ωB97X-D3(BJ) gives gaseous InBr3(OMe2)⁺ (doublet, cation of: tribromo(dimethyl ether)indium) a shortest In–Br bond length (central atom to ligand) of 2.379 angstrom, a max. central atom-ligand distance d(In-Br) of 2.523 angstrom, an internuclear separation R(In–O) of 2.145 angstrom, a narrowest Br–In–Br angle of 71 deg, a largest bromine–indium–bromine bond angle of 133 deg and a Br-In-O bond angle (min.) of 102 deg.
ωB97X-D3(BJ) predicts that gaseous InBr3(SMe2)⁺ (doublet, in loosely held pieces, cation of: tribromo(dimethyl sulfide)indium) (remark: DFT may falsely share the charge between the ion's pieces) has a shortest indium–bromine distance of 2.378 angstrom and an internuclear separation R(In–S) of 3.997 angstrom.
PBE0-D3(BJ) predicts that gaseous [InBr3]2 has a shortest In-Br bond length (center to ligand) of 2.438 angstrom, a maximum centre–ligand In–Br bond distance of 2.648 angstrom, an IAO atomic charge at the In center of 0.73 e, a Bader charge of the central In atom of 1.45 e and a through-space distance between the two central atoms of 3.713 angstrom.
ωB97X-D3(BJ) gives gaseous InBr3(SMe2) (name: tribromo(dimethyl sulfide)indium) a shortest In–Br bond length (central atom to ligand) of 2.450 angstrom, a max. central atom-ligand distance d(In-Br) of 2.466 angstrom, an internuclear separation R(In–S) of 2.574 angstrom, a narrowest Br–In–Br angle of 115 deg, a largest bromine–indium–bromine bond angle of 121 deg and a Br-In-S bond angle (min.) of 99 deg.
ωB97X-D3(BJ) predicts that gaseous InBr2I⁺ (doublet, cation of: dibromoiodoindium) has a shortest In–Br bond length (central atom to ligand) of 2.352 angstrom, a max. central atom-ligand distance d(In-Br) of 2.453 angstrom, an internuclear separation R(In–I) of 2.674 angstrom, an angle subtended at In by two Br atoms of 145 deg, a Br-In-I bond angle (min.) of 76 deg and a largest ∠Br–In–I of 139 deg.